First-principles data

Task: estimate the r2SCAN+rVV10//rev-vdW-DF2 result for the reaction Ru(acac)3(g) + 9 HCOOH(g) → Ru(s) + 24 CO(g) + 39/2 H2(g) (acac: acetylacetonate) (remark: this method missed its lab check, putting depositions too far uphill).
Answer: ΔE_elec of reaction 34.49 eV, reaction free energy at 200 °C with each gas at 1 bar 6.82 eV, reaction free energy at 300 °C with each gas at 1 bar 2.16 eV and reaction free energy at 400 °C with each gas at 1 bar -2.53 eV

Q: What does r2SCAN+rVV10//rev-vdW-DF2 give for the reaction Mo(C6H6)(CO)3(g) + 3/4 CH3CH(CH3)OH(g) → Mo(s) + 5/4 C6H6(g) + 3/4 CH3C(CH3)O(g) + 3/2 CO2(g) (remark: this method missed its lab check, putting depositions too far uphill)?
A: The ΔE_elec of reaction is -0.80 eV, the reaction free energy at 200 °C with each gas at 1 bar is -1.90 eV, the reaction free energy at 300 °C with each gas at 1 bar is -2.11 eV and the reaction free energy at 400 °C with each gas at 1 bar is -2.33 eV.